First-principles data

compound; symmetry; theory; result
Hf₂N₂Po; Immm; r2SCAN meta-GGA; K0 117 GPa
SrNiO₃; Pnma; HSE06 hybrid DFT; calculated energy band gap 3.26 eV
HfSiS; P4/nmm; r2SCAN meta-GGA; formation energy from the elements -1.27 eV/atom
NaCu₂O₄; P2/c; r2SCAN meta-GGA; "modulus of elasticity in shear 32 GPa; modulus of elasticity 82 GPa"